DFT results

## Nd2Co3Al9 (Cmcm), neutral Co vacancy, Co-rich
r²SCAN results
formation energy E_f: 2.18 eV

## AgAsSe (Pnma), neutral Ag vacancy, Ag-rich
r²SCAN+rVV10 results
formation energy E_f: 0.13 eV